According to PBEsol, the PdNi2B (010) surface [Cmcm, no. 63] (slab thickness = 8.3 Å) has a surface energy γ of 2.07 J/m2.

According to PET-OMat-S+D3(BJ) (machine-learned potential), the (100) surface of Cs2SnBr4I2 [I4/mmm] (11.9 Å film) has a surface energy γ of 0.16 J/m2.

At the HSE06 level, the SrCuMnTe3 (001) surface [P2_1/m, no. 11] (slab thickness = 9.0 Å) (remark: doubtful: it includes the strain energy of another functional's geometry) shows a surface energy γ of 0.22 J/m2.

At the LDA level, the nickel monosilicide (100) surface [Pmmn, no. 59] (slab thickness = 8.8 Å) (remark: doubtful: it includes the strain energy of another functional's geometry) shows a surface energy γ of 1.89 J/m2.

At the LDA level, the orthorhombic silver aluminum oxide (100) surface (slab thickness = 10.7 Å) (remark: doubtful: it includes the strain energy of another functional's geometry) shows a surface energy γ of 1.56 J/m2.

At the r2SCAN level, the SrTiIr (100) surface [P4/nmm, no. 129] (slab thickness = 6.4 Å) shows a surface energy γ of 1.24 J/m2.

At the PBEsol level, the (010) surface of BaAg2GeS4 [I222] (10.3 Å film) shows a surface energy γ of 0.32 J/m2.

According to HISS+SOC, the TaMo (010) surface [C2/m, no. 12] (slab thickness = 9.0 Å) (remark: doubtful: it includes the strain energy of another functional's geometry) has a surface energy γ of 3.19 J/m2.

At the PBEsol level, the L12 CrPt3 (111) surface [Pm-3m, no. 221] (slab thickness = 4.5 Å) shows a surface energy γ of 2.07 J/m2.

At the HSE12s level, the (100) surface of Sc2CuGa2 [P4/mbm] (12.9 Å film) (remark: doubtful: it includes the strain energy of another functional's geometry) shows a surface energy γ of 1.63 J/m2.

According to r2SCAN, the 15R-zinc sulphide (11-20) surface (slab thickness = 3.8 Å) has a surface energy γ of 0.43 J/m2.

According to PET-OMAD-S (machine-learned potential), the (100) surface of SrMg2AuGa [I4mm] (8.9 Å film) has a surface energy γ of 0.78 J/m2.

At the PET-OMat-S (machine-learned potential) level, the Y6AlTe2 (10-10) surface [P-62m, no. 189] (slab thickness = 14.2 Å) shows a surface energy γ of 0.58 J/m2.

According to PBEsol, the (001) surface of Cs2Po5 [C2/m] (5.3 Å film) has a surface energy γ of 0.20 J/m2.

According to HSE06, the (001) surface of AuBiTe [P213] (10.3 Å film) (remark: doubtful: it includes the strain energy of another functional's geometry) has a surface energy γ of 0.22 J/m2.

According to optPBE-vdW, the (001) surface of AuCu3In [Imma] (19.1 Å film) (remark: doubtful: it includes the strain energy of another functional's geometry) has a surface energy γ of 1.12 J/m2.